Simulation summary

diffusion Monte Carlo on cohesion (with LDA's fixed nodes, against r²SCAN+rVV10) predicts that orthorhombic SrCaSi [Pnma] has a DMC correction to E_coh of -0.33 eV/atom. r2SCAN gives cubic Y4AuGa12 [Im-3m] a crystal density of 7.19 g cm⁻³, a decomposition energy (negative if stable) of 10 meV per atom, a cohesive energy of 3.76 eV/atom and a total density of states (TDOS) at EF of 0.30 per eV per atom.